{"formula": "Sr2PbMgNb2O9", "sg": "P-3m1", "xc": "GGA-PBE", "remark": "doubtful: the cell and its end members may not have kept one structure", "energy of mixing from Sr3MgNb2O9 and Pb3MgNb2O9 in the P-3m1 structure [meV/atom]": 1.355}
{"formula": "SrPb2MgNb2O9", "sg": "P-3m1", "xc": "PW91", "remark": "doubtful: it includes the strain energy of another functional's geometry", "energy of mixing from Sr3MgNb2O9 and Pb3MgNb2O9 in the P-3m1 structure [meV/atom]": -2.380}